According to r2SCAN meta-GGA, the (111) surface of La2MgO4 (Cmce, No. 64) has a surface energy σ of 1.1 J/m².

According to r2SCAN meta-GGA, AgHg2AlTe4 (I-42m) has a V/N of 33 Å3/atom.

At the r2SCAN meta-GGA level, a neutral O monovacancy in Ba3ThRu2O9 (C2/c, No. 15) shows a change in total supercell magnetisation on introducing a vacancy of 0.00 μ_B.

At the r²SCAN+rVV10 level, U8AlSb8Te7 (I4mm, No. 107) (remark: the magnetic order is undecided) shows a magnetic moment of 1.0 μB per atom.

At the HSE06 hybrid DFT level, lithium chloride (LiCl) (P63mc, No. 186) shows a calculated bandgap energy of 7.3 eV. As measured, LiCl (rock salt, Fm-3m) has a band gap of 9.4 eV (mostly low-temperature values).

According to HSE06+D3, CaI2 (P-3m1) has a magnetic moment of 0.0 μB per atom.

At the r2SCAN meta-GGA level, a neutral Co monovacancy in Fe8Co (I4/mmm, No. 139) (cobalt chemical potential at its upper limit) shows a formation energy of 2.4 eV.

At the r2SCAN meta-GGA level, alpha-zinc phosphate shows an E_form of -2.1 eV/atom. Experiment gives Zn3(PO4)2 (phase not stated) a formation enthalpy of -2892 kJ/mol (298 K).

At the DD-r²SCANH with spin-orbit coupling level, MgCd2Se3 (Cmc21, No. 36) shows a calculated bandgap energy of 2.7 eV.

According to r²SCAN+rVV10, Tl2MgCl8 (C2/m, No. 12) has an E_form of -1.3 eV/atom.

According to r2SCAN meta-GGA, SrSi7As10 (P1) has a magnetic moment of 0.0 μB per atom.

According to r2SCAN meta-GGA, magnesium metaborate (MgB2O4) (C2/c, No. 15) has an E_form of -2.7 eV/atom.

At the the RPA on parting layers (on PBEsol's orbitals, with vdW-DF-cx's spacing and relaxation) level, Sr3Bi2Te2S4 (R-3m, No. 166) shows an exfoliation energy in the random phase approximation of 16.2 meV/Å².

At the r²SCAN+U+rVV10 level, MgCr2F12 (P-1) shows a V/N of 12 Å3/atom.

According to r2SCAN meta-GGA, strontium dissolved at low concentration in HfTi2C3 (Immm, No. 71) has a strontium heat of solution of 5.61 eV, a dissolution energy of strontium at saturation of 5.90 eV and a relaxation volume of the Sr solute of 9.8 Å3.

At the r2SCAN meta-GGA level, Ho4Ni3Zn (Pmm2) shows a bulk elastic modulus of 80 GPa.